Computed values

SiO2/Si(001) interface (model 3), Si dangling bond (backed by three Si, a centre of the Pb family) with Sb in place of the Si near the interface, z = 0.9 Å into Si, with z = 0 at interface 1 / r2SCAN meta-GGA (remark: one site in one model; not checked against measurements) / passivation reaction energy (negative if exothermic) exchanging atoms with rhombohedral Sb and Si (Fermi level at mid-gap of Si): -0.91 eV